Computed values

gas-phase dissociative electron attachment e⁻ + RuCpMe(CO) → RuCp(CO)⁻ + CH3
functional: PBE0-D3(BJ)//ωB97X-D3(BJ)
remark: not checked against measurements
thermochemical onset at 0 K: 1.24 eV

ion-pair production in the gas phase (e + CoCl2(PH3) → PH3⁺ + CoCl2⁻ + e)
functional: B2GP-PLYP-D3(BJ)//ωB97X-D3(BJ)
remark: not checked against measurements; spin-contaminated
thermochemical onset at 0 K: 7.69 eV

the gas-phase dissociative electron attachment e⁻ + SiH3(OCH2CF3) → SiH2(OCH2CF3)⁻ + H
functional: CCSD(T)//ωB97X-D3(BJ)
remark: not checked against measurements
thermochemical onset at 0 K: 2.15 eV

dissociative attachment of a free electron to SnOF (gas phase, products SnO⁻ and F)
functional: B2GP-PLYP-D3(BJ)//ωB97X-D3(BJ)
remark: not checked against measurements
thermochemical onset at 0 K: 2.18 eV

gas-phase EI fragmentation pathway COI2 + e⁻ → CI2 + O⁺ + 2e⁻
functional: PBE0-D3(BJ)//ωB97X-D3(BJ)
remark: not checked against measurements
thermochemical onset at 0 K: 21.22 eV

dissociative attachment of a free electron to NbF2Cl2 (gas phase, products NbF2Cl⁻ and Cl)
functional: ωB97M-V//ωB97X-D3(BJ)
remark: not checked against measurements; a ground state's spin is unsure
thermochemical onset at 0 K: 2.76 eV

gas-phase DEA channel GeCl2(NH2) + e⁻ → GeCl2⁻ + NH2
functional: B2GP-PLYP-D3(BJ)//ωB97X-D3(BJ)
remark: not checked against measurements
thermochemical onset at 0 K: 0.20 eV

the gas-phase dissociative electron attachment e⁻ + C2H5I → C2H5⁻ + I, parent molecule: iodoethane
functional: B2GP-PLYP-D3(BJ)//ωB97X-D3(BJ)
remark: not checked against measurements
thermochemical onset at 0 K: 2.62 eV

gas-phase electron-impact dissociative ionization NbO(OH) + e⁻ → OH⁺ + NbO + 2e⁻
functional: CCSD(T)//ωB97X-D3(BJ)
remark: not checked against measurements; some of this molecule's thresholds have a large triples correction
thermochemical onset at 0 K: 17.59 eV

gas-phase ion-pair formation e⁻ + Ti(NMe2)2(OH) → Ti(NMe2)(OH)⁺ + NMe2⁻ + e⁻
functional: B2GP-PLYP-D3(BJ)//ωB97X-D3(BJ)
remark: not checked against measurements
thermochemical onset at 0 K: 9.25 eV

the gas-phase dissociative ionization e⁻ + SeMe(NHMe) → Se(NHMe) + CH3⁺ + 2 e⁻
functional: PBE0-D3(BJ)//ωB97X-D3(BJ)
remark: not checked against measurements
thermochemical onset at 0 K: 12.21 eV

dissociative attachment of a free electron to InFI2 (gas phase, products InFI⁻ and I)
functional: ωB97M-V//ωB97X-D3(BJ)
remark: not checked against measurements
thermochemical onset at 0 K: -0.74 eV

the gas-phase dissociative electron attachment e⁻ + SiF3(OEt) → SiF3 + OEt⁻
functional: r2SCAN-D4//ωB97X-D3(BJ)
remark: not checked against measurements
thermochemical onset at 0 K: 3.54 eV

the gas-phase dissociative electron attachment e⁻ + TaF4(NHtBu) → TaF4 + NHtBu⁻
functional: PBE0-D3(BJ)//ωB97X-D3(BJ)
remark: not checked against measurements
thermochemical onset at 0 K: 3.33 eV

gas-phase ion-pair formation e⁻ + EtOH → OEt⁺ (rearranged) + H⁻ + e⁻, parent molecule: ethanol
functional: PBE0-D3(BJ)//ωB97X-D3(BJ)
remark: not checked against measurements
thermochemical onset at 0 K: 9.99 eV

gas-phase dissociative electron attachment e⁻ + SiCl3(OiPr) → SiCl3 + OiPr⁻
functional: ωB97M-V//ωB97X-D3(BJ)
remark: not checked against measurements
thermochemical onset at 0 K: 3.42 eV